Simulation summary

r2SCAN ΔSCF predicts that a Ga atom (with a share of the trapped electrons; neighbours O at 1.89, 1.97 and 2.02 Å; H at 2.05 Å; nearest metal Ga at 2.40 Å; 1.69 Å from the defect) at an O vacancy holding one H (charge -1; as H on metal; the missing O was bonded to 1 In and 2 Ga; nearest metals Ga at 1.7 Å, Ga at 2.1 Å, Ga at 2.5 Å, In at 3.2 Å and In at 3.4 Å) in amorphous In-Ga-Zn-O (In:Ga:Zn = 1:2:1) (remark: not checked against measurements; a learned potential made the glass; metals trap two of the electrons, and in HSE06 such forms are almost never as stable as charge +1; includes a lasting rearrangement of the glass; without the cell's charged background, about 0.2 eV higher per unit of positive charge) has a gallium 2p core-level binding energy minus its mean value in the film without defects of -0.49 eV. HSE06 ΔSCF gives a Ga atom (bonded to 4 O at 1.85 to 1.93 Å; 2.4 Å from the defect's centre; 1.2 Å into the amorphous In3GaZn2O8 from the interface) at an O vacancy (charge 0; 0.6 Å into the amorphous In3GaZn2O8 from the interface) in a stack of a-Al₂O₃ on a-In₃GaZn₂O₈ (remark: atoms' shifts narrowly missed their lab check; one small model of the interface) a Ga 2p core-level shift (CLS) referenced to the same atom in the defect-free cell of 0.05 eV. LAK ΔSCF on r2SCAN geometries gives the nearest metal to an H on metal at an O vacancy holding one H (charge -1; with two electrons trapped on metals) in amorphous In-Ga-Zn-O (In:Ga:Zn = 4:2:3) (remark: not checked against measurements; a learned potential made the glass; without the cell's charged background, about 0.2 eV higher per unit of positive charge; some sites may ionize in a larger cell; some sites include a lasting rearrangement of the glass; most sites are probably less stable than at charge +1) a Ga 2p BE shift vs. the defect-free film's Ga mean (average of 8 Ga sites) of 0.07 eV, a min. ΔBE(Ga 2p) (8 Ga sites, vs. mean Ga BE of the defect-free film) of -0.51 eV and a maximum ΔEB(Ga 2p) over 8 Ga-occupied sites, referenced to the mean for Ga in the defect-free film of 0.27 eV. HSE06 ΔSCF on r2SCAN geometries predicts that a Ga atom (with a share of the trapped electrons; neighbours O at 1.87, 1.89 and 1.90 Å; nearest metal Ga at 2.63 Å; 1.45 Å from the defect) at an O vacancy (charge 0; the missing O was bonded to 3 Ga; nearest metals Ga at 1.4 Å, Ga at 1.6 Å, Ga at 2.0 Å, Zn at 3.4 Å and Ga at 3.5 Å) in amorphous gallium zinc oxide with an atomic Ga:Zn ratio of 2:1 (remark: not checked against measurements; a learned potential made the glass) has a gallium 2p core-level binding energy minus its mean value in the film without defects of -0.51 eV. LAK ΔSCF on r2SCAN geometries gives a Ga atom (with a share of the trapped electrons; neighbours O at 1.86, 1.93 and 1.93 Å; nearest metal Ga at 2.46 Å; 1.7 Å from the defect) at an O vacancy with one H 2.1 Å away (charge -1; as H on metal; the missing O was bonded to 3 Ga; the metals nearest to the vacant site are Ga at 1.5 Å, Ga at 1.7 Å, Ga at 2.5 Å, Ga at 3.5 Å and Zn at 3.5 Å) in amorphous gallium zinc oxide with an atomic Ga:Zn ratio of 5:1 (remark: not checked against measurements; a learned potential made the glass; metals trap two of the electrons; without the cell's charged background, about 0.2 eV higher per unit of positive charge) a gallium 2p core-level binding energy minus its mean value in the film without defects of -0.72 eV. HSE06 ΔSCF on r2SCAN geometries predicts that S on As's site next to interstitial H in zinc-blende GaAs (F-43m) (charge 0, atom: Ga with 1 H at 1.61 Å and 3 As at 2.42 Å, 1.6 Å from the defect) (remark: such values missed their lab check, which had only other elements; one k-point can split like atoms by about 0.3 eV) has a Ga 2p core-level shift relative to the perfect crystal of -0.46 eV. r2SCAN ΔSCF on HSE06 geometries predicts that a Ga atom (bonded to 3 O at 1.92 to 1.99 Å and 1 Hf at 3.13 Å; 1.5 Å from the defect's centre; 0.5 Å into the amorphous InGaZn4O7 from the interface) at an O vacancy (charge 0; 0.6 Å into the amorphous InGaZn4O7 from the interface) in a stack of amorphous HfO2 on amorphous InGaZn4O7 (remark: atoms' shifts narrowly missed their lab check; one small model of the interface) has a Ga 2p core-level shift (CLS) referenced to the same atom in the defect-free cell of -0.77 eV. LAK ΔSCF on r2SCAN geometries predicts that a Ga atom (neighbours O at 1.80, 1.83, 1.89 and 1.91 Å; nearest metal Ga at 3.01 Å) in amorphous In-Ga-Zn-O (In:Ga:Zn = 1:4:1) (defect-free quenched configuration #6) (remark: not checked against measurements; a learned potential made the glass) has a gallium 2p core-level binding energy minus its mean value in the film without defects of 0.22 eV. LAK ΔSCF on r2SCAN geometries gives a Ga atom (neighbours O at 1.83, 1.84 and 1.85 Å; H at 1.63 Å; nearest metal Ga at 3.07 Å; 1.63 Å from the defect) at an O vacancy holding one H (charge +1; as H on metal; the missing O was bonded to 1 In, 1 Ga and 2 Zn; nearest metals Ga at 1.8 Å, Zn at 2.2 Å, In at 2.5 Å, Zn at 2.9 Å and Ga at 3.2 Å) in amorphous In-Ga-Zn oxide (In:Ga:Zn = 1:1:2) (remark: not checked against measurements; a learned potential made the glass; without the cell's charged background, about 0.2 eV higher per unit of positive charge) a gallium 2p core-level binding energy minus its mean value in the film without defects of 0.20 eV. r2SCAN ΔSCF gives a Ga atom (with a share of the trapped electrons; neighbours O at 1.87, 1.88 and 1.92 Å; nearest metal Ga at 2.39 Å; 1.69 Å from the defect) at an O vacancy (charge 0; the missing O was bonded to 2 Ga and 1 Zn; nearest metals Ga at 1.7 Å, Ga at 1.7 Å, Zn at 2.8 Å, Ga at 3.2 Å and Ga at 3.3 Å) in amorphous In-Ga-Zn oxide (In:Ga:Zn = 1:3:2) (remark: not checked against measurements; a learned potential made the glass) a gallium 2p core-level binding energy minus its mean value in the film without defects of -0.17 eV. LAK ΔSCF on r2SCAN geometries gives a Ga atom (neighbours O at 1.92, 1.93, 2.00 and 2.09 Å; H at 1.56 Å; nearest metal Ga at 2.92 Å; 1.56 Å from the defect) at an O vacancy with one H 3.0 Å away (charge -1; as H on metal; the missing O was bonded to 3 Ga; the metals nearest to the vacant site are Ga at 1.0 Å, Ga at 1.8 Å, Ga at 2.5 Å, Ga at 3.0 Å and Ga at 3.2 Å) in Ga₂O₃ in the amorphous state (remark: not checked against measurements; a learned potential made the glass; metals trap two of the electrons; includes a lasting rearrangement of the glass; without the cell's charged background, about 0.2 eV higher per unit of positive charge) a gallium 2p core-level binding energy minus its mean value in the film without defects of -0.71 eV. r2SCAN ΔSCF gives a Ga atom (neighbours O at 1.82, 1.84, 1.85 and 1.86 Å; nearest metal Ga at 2.80 Å; 2.42 Å from the defect) at interstitial H (charge +1; as a hydroxyl; nearest metals Ga at 2.4 Å, Zn at 2.6 Å, Ga at 2.7 Å, Zn at 2.9 Å and Ga at 3.1 Å) in amorphous gallium zinc oxide with an atomic Ga:Zn ratio of 1:1 (remark: not checked against measurements; a learned potential made the glass; without the cell's charged background, about 0.2 eV higher per unit of positive charge) a gallium 2p core-level binding energy minus its mean value in the film without defects of 0.09 eV. LAK ΔSCF on r2SCAN geometries gives a Ga atom (neighbours O at 1.78, 1.85, 1.91 and 1.96 Å; nearest metal In at 3.10 Å; 1.64 Å from the defect) at an O vacancy (charge +2; the missing O was bonded to 3 Ga; nearest metals Ga at 1.6 Å, Ga at 2.4 Å, Ga at 3.1 Å, In at 3.3 Å and Ga at 3.6 Å) in amorphous indium gallium oxide with an atomic In:Ga ratio of 1:5 (remark: not checked against measurements; a learned potential made the glass; includes a lasting rearrangement of the glass; without the cell's charged background, about 0.2 eV higher per unit of positive charge) a gallium 2p core-level binding energy minus its mean value in the film without defects of 0.13 eV. HSE06 ΔSCF on r2SCAN geometries gives a Ga atom (neighbours O at 1.83, 1.83, 1.87 and 1.94 Å; nearest metal In at 3.20 Å) in amorphous indium gallium oxide with an atomic In:Ga ratio of 2:1 (defect-free quenched configuration #7) (remark: not checked against measurements; a learned potential made the glass) a gallium 2p core-level binding energy minus its mean value in the film without defects of 0.06 eV. HSE06 ΔSCF on r2SCAN geometries gives a Ga atom (neighbours O at 1.82, 1.83 and 1.85 Å; H at 1.59 Å; nearest metal Zn at 2.86 Å; 1.59 Å from the defect) at an O vacancy with one H 2.5 Å away (charge -1; as H on metal; the missing O was bonded to 1 In and 2 Zn; the metals nearest to the vacant site are Zn at 1.2 Å, In at 1.9 Å, Zn at 2.8 Å, Ga at 3.1 Å and Ga at 3.4 Å) in amorphous InGaZnO₄ with a low mass density of 5.24 g cm⁻³ (remark: not checked against measurements; a learned potential made the glass; metals trap two of the electrons, and in HSE06 such forms are almost never as stable as charge +1; without the cell's charged background, about 0.2 eV higher per unit of positive charge) a gallium 2p core-level binding energy minus its mean value in the film without defects of -0.26 eV. r2SCAN ΔSCF predicts that a Ga atom (with a share of the trapped electrons; neighbours O at 1.86, 1.89 and 1.95 Å; nearest metal In at 2.95 Å; 1.62 Å from the defect) at an O vacancy (charge 0; the missing O was bonded to 2 In and 1 Ga; nearest metals Ga at 1.6 Å, In at 2.0 Å, In at 2.3 Å, In at 3.6 Å and In at 3.7 Å) in amorphous indium gallium oxide with an atomic In:Ga ratio of 1:1 (remark: not checked against measurements; a learned potential made the glass) has a gallium 2p core-level binding energy minus its mean value in the film without defects of -0.43 eV. PBEsol ΔSCF on HSE06 geometries predicts that a Ga atom (bonded to 3 N at 1.86 to 1.88 Å; 0.0 Å from the defect's centre; 1.0 Å into the GaN from the interface) at a Ga dangling bond (backed by three N) (charge +1; 1.0 Å into the GaN from the interface) in a stack of SiO₂ film on the GaN(11̄00) substrate (remark: atoms' shifts narrowly missed their lab check; one small model of the interface) has a shift in the gallium 2p core-electron binding energy from its mean inside the pristine GaN of 1.50 eV, a Ga 2p initial-state shift with respect to the average binding energy in the interior of the GaN without the defect of 1.53 eV and a screening contribution to the Ga 2p core-level shift, referenced to the average inside the GaN without the defect of -0.03 eV. PBEsol ΔSCF on HSE06 geometries predicts that a Ga atom (bonded to 1 H at 1.92 Å and 4 N at 1.96 to 2.02 Å; bonded to the added H; 5.8 Å into the Al0.25Ga0.75N from the interface at the metal face (0001) of Al0.25Ga0.75N) at interstitial H (charge -1; 5.1 Å into the Al0.25Ga0.75N from the interface at the metal face (0001) of Al0.25Ga0.75N) in a stack of Si₃N₄ on the polar planes of Al₀.₂₅Ga₀.₇₅N (remark: atoms' shifts narrowly missed their lab check; one small model of the interface) has a Ga 2p core-level shift (CLS) referenced to the same atom in the defect-free cell of -0.63 eV, a ΔEB^initial(Ga 2p) vs. the same atom without the defect of -0.63 eV and a screening part of the defect-induced Ga 2p core-level shift (same atom, with vs. without the defect) of 0.00 eV. HSE06 ΔSCF predicts that a Ga atom (bonded to 3 N at 1.86 to 1.87 Å; 2.4 Å from the defect's centre; 6.0 Å into the GaN from the interface at the Ga face (0001) of GaN) at an N vacancy (charge +3; 6.2 Å into the GaN from the interface at the N face (000-1) of GaN) in a stack of coherent epitaxial film of Al₀.₂₅Ga₀.₇₅N on the (0001) surface of GaN (remark: atoms' shifts narrowly missed their lab check; one small model of the interface; the alloy is an ordered stand-in) has a shift in the gallium 2p core-electron binding energy from its mean inside the pristine GaN of 1.96 eV. HSE06 ΔSCF gives a Ga atom (bonded to 3 N at 1.97 to 2.02 Å; 1.9 Å from the defect's centre; 3.4 Å into the Al0.25Ga0.75N from the interface at the Ga face (0001) of Al0.25Ga0.75N) at an N vacancy (charge 0; spin moment 1 μB; 4.0 Å into the Al0.25Ga0.75N from the interface at the Ga face (0001) of Al0.25Ga0.75N) in a stack of Al₂O₃ film on the Al₀.₂₅Ga₀.₇₅N(0001) substrate (remark: atoms' shifts narrowly missed their lab check; one small model of the interface; the glass has partly ordered; the mean of any spin-split line) a shift in the gallium 2p core-electron binding energy from its mean inside the pristine Al₀.₂₅Ga₀.₇₅N of -0.27 eV. r2SCAN ΔSCF gives a Ga atom (neighbours O at 1.87, 1.88, 1.96 and 1.98 Å; H at 1.79 Å; nearest metal Zn at 3.01 Å; 1.79 Å from the defect) at an O vacancy holding one H (charge +1; as H on metal; the missing O was bonded to 1 In, 1 Ga and 1 Zn; nearest metals Ga at 1.8 Å, Zn at 2.0 Å, In at 2.2 Å, In at 3.3 Å and In at 3.7 Å) in amorphous In-Ga-Zn-O (In:Ga:Zn = 10:1:1) (remark: not checked against measurements; a learned potential made the glass; the structure isn't a minimum in HSE06; without the cell's charged background, about 0.2 eV higher per unit of positive charge) a gallium 2p core-level binding energy minus its mean value in the film without defects of -0.05 eV. r2SCAN ΔSCF predicts that a Ga atom (neighbours O at 1.82, 1.83, 1.85 and 1.93 Å; nearest metal In at 3.03 Å; 2.91 Å from the defect) at interstitial H (charge +1; as a hydroxyl; nearest metals Ga at 2.4 Å, Ga at 2.5 Å, Ga at 2.9 Å, Ga at 2.9 Å and In at 3.4 Å) in amorphous In-Ga-Zn oxide (In:Ga:Zn = 2:3:1) (remark: not checked against measurements; a learned potential made the glass; without the cell's charged background, about 0.2 eV higher per unit of positive charge) has a gallium 2p core-level binding energy minus its mean value in the film without defects of 0.14 eV. HSE06 ΔSCF predicts that a Ga atom (bonded to 3 N at 1.92 to 2.01 Å and 1 O at 2.06 Å; 1.6 Å from the defect's centre; 0.7 Å into the Al0.25Ga0.75N from the interface at the metal face (0001) of Al0.25Ga0.75N) at a Ga dangling bond (backed by three N) with added F (charge 0; at the interface at the metal face (0001) of Al0.25Ga0.75N) in a stack of SiO₂ on the polar planes of Al₀.₂₅Ga₀.₇₅N (remark: atoms' shifts narrowly missed their lab check; one small model of the interface; the passivant doesn't stay bonded at the defect; the defect has rebonded away from its first site) has a Ga 2p core-level shift (CLS) referenced to the same atom in the defect-free cell of 1.05 eV. HSE06 ΔSCF predicts that a Ga atom (bonded to 1 H at 1.78 Å and 4 N at 1.97 to 2.02 Å; bonded to the added H; 4.2 Å into the GaN from the interface at the N face (000-1) of GaN) at interstitial H (charge -1; 4.9 Å into the GaN from the interface at the N face (000-1) of GaN) in a stack of Al2SiO5 on GaN(0001) (remark: atoms' shifts narrowly missed their lab check; one small model of the interface) has a shift in the gallium 2p core-electron binding energy from its mean inside the pristine GaN of -0.66 eV.